First-principles data

| compound | system | theory | remark | photon energy at which the O K-edge absorption cross section first reaches 0.25 Mb [eV] | centroid energy of the O K-edge absorption spectrum between 528 and 548 eV [eV] | 1st peak energy in O K-XANES (of 2 peaks) [eV] | O K-edge NEXAFS peak energy (2nd peak out of 2) [eV] |
|---|---|---|---|---|---|---|---|
| amorphous InGaZnO4 of low density (5.53 g/cm³) | O atom (neighbours In at 2.06 Å (which has 5 O), In at 2.07 Å (5 O), In at 2.23 Å (6 O)), defect-free, quenched sample 7, 1 eV broadening, energy scale calibrated to ZnO's measured peak | r²SCAN with half a core hole | such values missed their lab check; a learned potential made the glass | 531.28 | 538.19 | 533.8 | 537.0 |